Calculated properties

r2SCAN+rVV10 run on β-Si3N4(0001) with 6.0 NH2 and 6.0 NH per nm², etch step (*N)2SiF2 + HF(g) + iPrOH(g) → (*N)SiF3 + *NH + CH3(CH(CH3)(OH))(g) (HF breaking the Si-N back bond, with iPrOH as the proton's relay; once the site has reacted with 1 HF; the site also has a dative bond to *NH2), 1.50 nm² cell (remark: the product has a lower form) finished: E_HOMO of the reacted slab (E_vac = 0, any gas product removed) = -4.53 eV, lowest unoccupied energy level of the slab relative to vacuum after the reaction step and removal of any gaseous product = -0.58 eV
r2SCAN+rVV10 run on Si0.5Ge0.5(100) fully covered by OH–Si–Ge–H dimers, with the adsorbates on alternating sides of the row, etch step (*Ge)2(*GeH)Si(OH) + H2O(g) + H2O(g) → (*Ge)2Si(OH)2 + *GeH2 + H2O(g) (H2O breaking the Si-Ge dimer bond, with a second H2O as the proton's relay), fourfold-coordinated Si, initially 1.66 Å from O and 2.39/2.39/2.46 Å from its Ge neighbors, 2.46 Å bond dissociates, 1.22 nm² simulation cell (remark: its k-points omit Γ, so the gap may be too wide; one random arrangement of the alloy) finished: HOMO level of the slab before the etch step (E_vac = 0) = -4.72 eV, vacuum-referenced lowest unoccupied eigenvalue of the slab prior to the step = -3.23 eV, E_HOMO of the reacted slab (E_vac = 0, any gas product removed) = -4.91 eV
r2SCAN+rVV10 run on Ge(100)-(2×1) saturated with coadsorbed SH and H (one of each per dimer, SH in a same-side arrangement along the row), etch step (*Ge)2(*GeH)Ge(SH) + HF(g) → (*Ge)2(*GeH)GeF + H2S(g) (HF replacing SH), at the Ge that loses its 2.27 Å bond, starting from S at 2.27 Å and Ge at 2.45, 2.46, 2.51 Å, 1.28 nm² surface cell (remark: its k-points omit Γ, so the gap may be too wide) finished: HOMO level of the slab before the etch step (E_vac = 0) = -5.39 eV, vacuum-referenced lowest unoccupied eigenvalue of the slab prior to the step = -4.02 eV, E_HOMO of the reacted slab (E_vac = 0, any gas product removed) = -5.46 eV
r2SCAN+rVV10 run on 4H-SiC(0001), with one H on each top Si atom, etch step (*C)3Si• + PF5(g) → (*C)3SiF + PF4(g) (the dangling bond taking F from PF5), 0.98 nm² cell (remark: on the hexagonally stacked one of this polytype's two terraces) finished: E_HOMO of the reacted slab (E_vac = 0, any gas product removed) = -6.31 eV, lowest unoccupied energy level of the slab relative to vacuum after the reaction step and removal of any gaseous product = -3.49 eV, Δμ_⊥ per cell (outward positive, post-step minus pre-step surface, any gas product gone) = -0.10 e Å
r2SCAN+rVV10 run on hydroxylated monoclinic HfO2(-111), with 2.3 terminal OH, 2.3 bridging OH and 2.3 H2O per nm², reaction O-H* + WF6 → O-WF5* + HF (first ligand exchange), 1.31 nm² cell finished: E_HOMO (slab, vs. vacuum, before reaction) = -6.56 eV, lowest unoccupied eigenvalue of the slab prior to the step (E_vac = 0) = -1.74 eV, change in outward electric dipole moment per cell on forming the activated complex from the unreacted surface = -0.41 e Å
r2SCAN+rVV10 run on monoclinic ZrO2(001) surface bearing 7.5 bridging OH groups per nm², etch step HCl(g) → Cl (on 1 Zr) + H (on 1 O) (HCl splitting its H-Cl bond, starting over Zr and O), supercell cross-section 1.07 nm² finished: HOMO level of the slab before the etch step (E_vac = 0) = -7.10 eV, vacuum-referenced lowest unoccupied eigenvalue of the slab prior to the step = -2.71 eV, change in outward dipole moment per cell from the initial surface to the adsorbed products = -0.18 e Å
r2SCAN+rVV10 run on AlN(10-10) surface passivated with one fluorine atom on every top-layer aluminum and one hydrogen atom on every top-layer nitrogen, etch step *NH + HCl(g) → Cl (on 1 Al) + *NH-H (HCl splitting its H-Cl bond), supercell cross-section 0.93 nm² finished: HOMO level of the slab before the etch step (E_vac = 0) = -8.55 eV, vacuum-referenced lowest unoccupied eigenvalue of the slab prior to the step = -3.28 eV, change Δp in the outward component of the cell's electric dipole moment from the starting surface to the activated complex = -0.07 e Å
r2SCAN+rVV10 run on H-saturated Si(100)-2×1 (two H per dimer, one on each Si), reaction Si-H* + Pt(acac)2 → Si-Pt(acac)* + Hacac (ligand exchange on a hydrogen-ended surface), slab area 1.18 nm² per cell (remark: its k-points omit Γ, so the gap may be too wide) finished: E_HOMO (slab, vs. vacuum, before reaction) = -5.26 eV, lowest unoccupied eigenvalue of the slab prior to the step (E_vac = 0) = -3.56 eV, post-reaction HOMO level of the slab relative to E_vac (any gaseous by-product removed) = -4.45 eV, slab LUMO energy relative to vacuum after the reaction step (any gaseous product removed) = -2.94 eV
r2SCAN+rVV10 run on low-cristobalite SiO2(101) carrying 4.9 single (Q³) SiOH groups per 100 Å², reaction Ge-O-H* + Ti(OMe)4 → Ge-O-Ti(OMe)3* + MeOH (next cycle's ligand exchange; following O-H* + GeCl4 → O-GeCl3* + HCl and then O-GeCl3* + H2O → O-GeCl2(OH)* + HCl and then O-GeCl2(OH)* + H2O → O-GeCl(OH)2* + HCl and then O-GeCl(OH)2* + H2O → O-Ge(OH)3* + HCl; the grafted Ge is bonded to one O of the surface), slab area 1.63 nm² per cell finished: E_HOMO (slab, vs. vacuum, before reaction) = -8.07 eV, lowest unoccupied eigenvalue of the slab prior to the step (E_vac = 0) = -1.61 eV, change in outward electric dipole moment per cell on forming the activated complex from the unreacted surface = 0.31 e Å
r2SCAN+rVV10 run on unpassivated GaAs(110) surface, etch step *GaBr + HBr(g) → *GaBr-Br + H (on 1 As), where Br is shared with Ga (HBr splitting its H-Br bond; once the site has reacted with 1 HBr), supercell cross-section 1.35 nm² (remark: its k-points omit Γ, so the gap may be too wide) finished: HOMO level of the slab before the etch step (E_vac = 0) = -5.76 eV, vacuum-referenced lowest unoccupied eigenvalue of the slab prior to the step = -4.07 eV
r2SCAN+rVV10 run on clean GaP(110) slab, reaction Zn(C2H5)2(g) → ZnC2H5* + C2H5* (dissociative adsorption; ZnC2H5 goes to the P atom and C2H5 to the Ga atom) at two bonded surface atoms (bare Ga and bare P), slab area 1.25 nm² per cell (remark: its k-points omit Γ, so the gap may be too wide) finished: E_HOMO (slab, vs. vacuum, before reaction) = -5.79 eV, lowest unoccupied eigenvalue of the slab prior to the step (E_vac = 0) = -3.92 eV
r2SCAN+rVV10 run on bare GaN(10-10), etch step PF3(g) → F (on 1 Ga) + PF2 (on 1 Ga and 1 N), with the surface's Ga-N formed, and Ga-N parted (PF3 breaking its P-F bond), 0.99 nm² cell finished: HOMO level of the slab before the etch step (E_vac = 0) = -5.88 eV, vacuum-referenced lowest unoccupied eigenvalue of the slab prior to the step = -3.96 eV, change in outward dipole moment per cell from the initial surface to the adsorbed products = -0.27 e Å
r2SCAN+rVV10 run on pristine (110) facet of rutile-phase GeO2, etch step *OH + *OH → *O + H2O(g) (H2O forming from OH and a neighbouring OH; once the site has reacted with 2 HF), supercell cross-section 1.07 nm² (remark: sensitive to the slab's thickness; the initial surface may have a lower form) finished: HOMO level of the slab before the etch step (E_vac = 0) = -8.17 eV, vacuum-referenced lowest unoccupied eigenvalue of the slab prior to the step = -5.83 eV
r2SCAN+rVV10 run on a-InGaZnO4 (6.9 OH/nm²), reaction O-H* + SiH2I2 → O-SiH2I* + HI (first ligand exchange), slab area 1.16 nm² per cell (remark: one patch of a glass that a learned potential made) finished: E_HOMO (slab, vs. vacuum, before reaction) = -5.86 eV, lowest unoccupied eigenvalue of the slab prior to the step (E_vac = 0) = -3.99 eV, post-reaction HOMO level of the slab relative to E_vac (any gaseous by-product removed) = -6.06 eV, slab LUMO energy relative to vacuum after the reaction step (any gaseous product removed) = -4.25 eV
r2SCAN+rVV10 run on clean α-Al2O3(1-102) surface, etch step *AlCl + HCl(g) → *AlCl-Cl + H (on 1 O) (HCl splitting its H-Cl bond; once the site has reacted with 1 HCl), supercell cross-section 1.22 nm² finished: HOMO level of the slab before the etch step (E_vac = 0) = -6.97 eV, vacuum-referenced lowest unoccupied eigenvalue of the slab prior to the step = -2.26 eV
r2SCAN+rVV10 run on anatase TiO2(101), bare, reaction SiCl4 → SiCl3* + Cl* (dissociative adsorption), slab area 1.16 nm² per cell finished: E_HOMO (slab, vs. vacuum, before reaction) = -7.85 eV, lowest unoccupied eigenvalue of the slab prior to the step (E_vac = 0) = -4.97 eV, change in outward electric dipole moment per cell on forming the activated complex from the unreacted surface = -0.22 e Å
r2SCAN+rVV10 run on hydroxylated C-type (bixbyite) In2O3(111) with 3.4 bridging OH per square nanometre, etch step *In + *OH + HBr(g) → *In-Br + H2O(g) (HBr turning OH into H2O), supercell cross-section 1.78 nm² finished: HOMO level of the slab before the etch step (E_vac = 0) = -5.78 eV, vacuum-referenced lowest unoccupied eigenvalue of the slab prior to the step = -4.04 eV, E_HOMO of the reacted slab (E_vac = 0, any gas product removed) = -6.04 eV, lowest unoccupied energy level of the slab relative to vacuum after the reaction step and removal of any gaseous product = -4.32 eV
r2SCAN+rVV10 run on clean InP(110) slab, reaction NH3(g) → NH2* + H* (dissociative adsorption; NH2 goes to the In atom and H to the P atom) at two bonded surface atoms (bare In and bare P), slab area 1.47 nm² per cell (remark: its k-points omit Γ, so the gap may be too wide) finished: E_HOMO (slab, vs. vacuum, before reaction) = -5.61 eV, lowest unoccupied eigenvalue of the slab prior to the step (E_vac = 0) = -3.66 eV
r2SCAN+rVV10 run on hydroxylated MgO(111) with 13.1 bridging OH per nm², etch step *Mg + *OH + HF(g) + H2O(g) → *Mg-F + H2O(g) + H2O(g) (HF turning OH into H2O, with H2O as the proton's relay), supercell cross-section 0.91 nm² finished: HOMO level of the slab before the etch step (E_vac = 0) = -3.82 eV, vacuum-referenced lowest unoccupied eigenvalue of the slab prior to the step = -0.60 eV, E_HOMO of the reacted slab (E_vac = 0, any gas product removed) = -4.11 eV, lowest unoccupied energy level of the slab relative to vacuum after the reaction step and removal of any gaseous product = -0.82 eV
r2SCAN+rVV10 run on bare (0001) face of hexagonal-phase La2O3, etch step ClF3(g) → ClF2 (on 3 La) + F (on 3 La), with the surface's La-O, La-O, La-O and O-O formed, and La-O parted (ClF3 breaking its Cl-F bond), supercell cross-section 1.20 nm² finished: HOMO level of the slab before the etch step (E_vac = 0) = -5.80 eV, vacuum-referenced lowest unoccupied eigenvalue of the slab prior to the step = -1.34 eV
r2SCAN+rVV10 run on clean AlAs(110), reaction Sn (adatom) + Al (top layer) → Sn (top layer) + Al (adatom) (incorporation of an adatom), 1.36 nm² cell (remark: its k-points omit Γ, so the gap may be too wide) finished: highest occupied level of the slab (with Sn as an adatom, relative to vacuum) = -5.16 eV, lowest unoccupied level of the slab (with Sn as an adatom, relative to vacuum) = -3.90 eV, highest occupied level of the slab (with Sn in the top layer, and the Al atom that it displaced as an adatom nearby, relative to vacuum) = -5.38 eV, lowest unoccupied level of the slab (with Sn in the top layer, and the Al atom that it displaced as an adatom nearby, relative to vacuum) = -3.67 eV